{"formula": "Cu₃PdN", "sg": "Pm3̄m, cubic", "xc": "r²SCAN", "average volume per atom [A^3/atom]": 11.3}
{"formula": "LiAgBeF4", "sg": "I-4", "xc": "r2SCAN+rVV10", "average volume per atom [A^3/atom]": 11.7}